Computed values

With HSE06 on r²SCAN geometries, we obtain for an O atom (bonded to 1 In and 2 Ga; 3.98 Å from the defect) at interstitial H (charge -1; as a hydroxyl; nearest metals Zn at 2.1 Å, Ga at 2.3 Å, Ga at 2.5 Å, In at 2.9 Å and In at 3.2 Å) in InGaZnO4 quenched into the amorphous state at 270 K ps⁻¹ (remark: such values missed their lab check; a learned potential made the glass; metals trap two of the electrons, and in HSE06 such forms are almost never as stable as charge +1; includes a lasting rearrangement of the glass; the sign means little, as η is near 1) a ¹⁷O quadrupolar coupling constant C_Q of -4.27 MHz.